Computed values

SOGGA predicts that F substituting for O (site 1 of 3) in Li3MnO4 [Pmn21] (12.5% F) has a net spin magnetisation per cell of 5 μ_B and a maximum atom-resolved spin moment of 2.559 μ_B.
AM05 predicts that a substitutional rhodium impurity at the tin site in orthorhombic O3 Sn1 Sr1 [Imma] (25% Rh) has a net spin magnetisation per cell of 0.999 μ_B and a maximum atom-resolved spin moment of 0.571 μ_B.
DFT (LDA) gives a substitutional bismuth impurity at the selenium site in tetragonal Al2 As1 Cu1 Se2 [I$\bar{4}$m2] (1 in 10) a net spin magnetisation per cell of 0.991 μ_B and a maximum atom-resolved spin moment of 0.400 μ_B.
DFT-PBEsol predicts that a substitutional nitrogen impurity at the oxygen site (2-fold site) in triclinic Ag3 As1 O4 [P$\bar{1}$] (1 in 16) (remark: doubtful: the moment doesn't fit the electron count, so bands are partly filled on this k-mesh) has a net spin magnetisation per cell of 0.859 μ_B and a maximum atom-resolved spin moment of 0.157 μ_B.
DFT-PBEsol gives a substitutional nickel impurity at the copper site in stannite Cu$_2$CdSnSe$_4$ (1 in 8) (remark: doubtful) a net spin magnetisation per cell of 0.333 μ_B and a maximum atom-resolved spin moment of 0.238 μ_B.
DFT (r2SCAN) gives Sb substituting for Se (3-fold site) in Bi2Se3O10 [C2/c] (1 in 6) a net spin magnetisation per cell of 1 μ_B and a maximum atom-resolved spin moment of 0.154 μ_B.
DFT-PBEsol gives a neutral vacant oxygen site (site 1 of 2) in rhombohedral Cr2 O6 Sn1 Zn1 [R3] (40-atom cell) a net spin magnetisation per cell of 24 μ_B and a maximum atom-resolved spin moment of 2.599 μ_B.
r²SCAN+rVV10 predicts that a substitutional chromium impurity at the vanadium site in monoclinic Cd1 Cl6 V2 [C2/m] (1 in 6) (remark: not the ground state) has a net spin magnetisation per cell of 19 μ_B and a maximum atom-resolved spin moment of 3.633 μ_B.
r²SCAN-L gives a substitutional molybdenum impurity at the vanadium site in tetragonal Mg1 O2 V1 [I4$_1$/amd] (1 in 8) a net spin magnetisation per cell of 1 μ_B and a maximum atom-resolved spin moment of 2.487 μ_B.
WC predicts that a substitutional hafnium impurity at the magnesium site in NaCl-type MgSe (1 in 16) (remark: doubtful: the moment doesn't fit the electron count, so bands are partly filled on this k-mesh) has a net spin magnetisation per cell of 1.728 μ_B and a maximum atom-resolved spin moment of 0.989 μ_B.
MS-PBEl gives P substituting for O (site 4 of 6) in In2CrMnO6 [P1] (1 in 18) a net spin magnetisation per cell of 20 μ_B and a maximum atom-resolved spin moment of 3.743 μ_B.
MVS predicts that a substitutional bromine impurity at the selenium site in tetragonal Na2 Rb1 Se4 Ta1 [I$\bar{4}$2m] (1 in 16) (remark: doubtful) has a net spin magnetisation per cell of 1 μ_B.
DFT-PBEsol predicts that a neutral scandium-on-potassium antisite defect in rhombohedral K1 Sc1 Se1 Te1 [R3m] (28-atom cell) (remark: doubtful: the moment doesn't fit the electron count, so bands are partly filled on this k-mesh) has a net spin magnetisation per cell of 1.406 μ_B and a maximum atom-resolved spin moment of 0.374 μ_B.
r²SCAN+rVV10 predicts that a substitutional arsenic impurity at the nitrogen site in tetragonal Ca2 N2 Ni1 [I4/mmm] (1 in 12) has a net spin magnetisation per cell of 0.000 μ_B and a maximum atom-resolved spin moment of 1.124 μ_B.
DFT-PBEsol predicts that a neutral vacant mercury site (site 1 of 2) in monoclinic Hg1 Te3 Zn2 [Cm] (36-atom cell) (remark: doubtful) has a net spin magnetisation per cell of 0.137 μ_B and a maximum atom-resolved spin moment of 0.023 μ_B.
DFT (r2SCAN) gives a substitutional indium impurity at the zirconium site in cubic O8 Sn1 Zr3 [P$\bar{4}$3m] (1 in 12) a net spin magnetisation per cell of 1 μ_B and a maximum atom-resolved spin moment of 0.050 μ_B.
TM predicts that a substitutional cobalt impurity at the aluminum site in L21 TiCu$_2$Al (1 in 8) (remark: doubtful) has a net spin magnetisation per cell of 2.033 μ_B.
TASK predicts that a substitutional cadmium impurity at the bismuth site (site 1 of 2) in triclinic Bi1 O4 Ta1 [P$\bar{1}$] (1 in 4) has a net spin magnetisation per cell of 0.998 μ_B and a maximum atom-resolved spin moment of 0.202 μ_B.
optB88-vdW gives a substitutional arsenic impurity at the sulfur site (4-fold site) in monoclinic Bi1 Br1 Ca1 S2 [C2/m] (1 in 12) a net spin magnetisation per cell of 0.999 μ_B and a maximum atom-resolved spin moment of 0.328 μ_B.
hybrid DFT (HSE06) gives a neutral vacant niobium site in a sheet of Mn1 Nb2 S6 (27-atom cell) (remark: not the ground state) a net spin magnetisation per cell of 9 μ_B and a maximum atom-resolved spin moment of 3.349 μ_B.
DFT (LDA) predicts that a substitutional bromine impurity at the oxygen site (site 1 of 3) in monoclinic O2 Si1 [C2/c] (8.33% Br) has a net spin magnetisation per cell of 1 μ_B and a maximum atom-resolved spin moment of 0.262 μ_B.
DFT-PBEsol predicts that a substitutional molybdenum impurity at the titanium site in Ruddlesden-Popper Sr$_2$TiO$_4$ (1 in 5) (remark: doubtful: the moment doesn't fit the electron count, so bands are partly filled on this k-mesh) has a net spin magnetisation per cell of 1.721 μ_B and a maximum atom-resolved spin moment of 0.751 μ_B.
DFT (r2SCAN) gives Lu substituting for Nb in Ca2Nb2O7 [Fd-3m] (1 in 8) (remark: doubtful) a net spin magnetisation per cell of 1.892 μ_B and a maximum atom-resolved spin moment of 0.354 μ_B.
DFT-PBEsol predicts that a neutral vacant oxygen site (next to 1 Al, 1 Ga and 2 Ni) in orthorhombic Al1 Ga1 Ni1 O4 [Imma] (28-atom cell) (remark: not the ground state; doubtful: the moment doesn't fit the electron count, so bands are partly filled on this k-mesh) has a net spin magnetisation per cell of 7.872 μ_B and a maximum atom-resolved spin moment of 1.545 μ_B.
DFT (r2SCAN) predicts that a substitutional germanium impurity at the aluminum site in rhombohedral Al1 O6 Sc2 V1 [R3] (1 in 4) has a net spin magnetisation per cell of 9 μ_B and a maximum atom-resolved spin moment of 1.857 μ_B.
DFT (LDA) predicts that a neutral aluminum-on-arsenic antisite defect (site 1 of 4) in triclinic Al5 As4 In1 P2 [P1] (24-atom cell) (remark: doubtful: the moment doesn't fit the electron count, so bands are partly filled on this k-mesh) has a net spin magnetisation per cell of 0.683 μ_B and a maximum atom-resolved spin moment of 0.055 μ_B.
DFT-PBEsol predicts that a substitutional germanium impurity at the arsenic site in trigonal As2 Ba1 O8 Ti1 [P$\bar{3}$] (1 in 6) has a net spin magnetisation per cell of 1 μ_B and a maximum atom-resolved spin moment of 0.388 μ_B.
PBEsol+SOC gives a substitutional copper impurity at the manganese site in orthorhombic Mn1 O4 U1 [Imma] (1 in 4) (remark: doubtful: the moment doesn't fit the electron count, so bands are partly filled on this k-mesh) a net spin magnetisation per cell of 13.82 μ_B, a maximum atom-resolved spin moment of 3.919 μ_B and a maximum on-site orbital magnetic moment (absolute value) of 0.322 μ_B.
DFT-PBEsol predicts that a substitutional tantalum impurity at the magnesium site in orthorhombic MgSiO$_3$ perovskite (1 in 8) (remark: doubtful: the moment doesn't fit the electron count, so bands are partly filled on this k-mesh) has a net spin magnetisation per cell of 1.518 μ_B and a maximum atom-resolved spin moment of 1.033 μ_B.
DFT (r2SCAN) gives a substitutional lead impurity at the lithium site (site 1 of 2) in Föppl-structure LiO (1 in 36) a net spin magnetisation per cell of 1 μ_B and a maximum atom-resolved spin moment of 0.084 μ_B.
SCAN+rVV10 gives a neutral zinc-on-cobalt antisite defect in spinel ZnCo$_2$O$_4$ (28-atom cell) a net spin magnetisation per cell of 1 μ_B and a maximum atom-resolved spin moment of 0.179 μ_B.
DFT (r2SCAN) gives a substitutional rhodium impurity at the molybdenum site in tetragonal SrMoO$_4$ (12.5% Rh) a net spin magnetisation per cell of 1 μ_B and a maximum atom-resolved spin moment of 0.382 μ_B.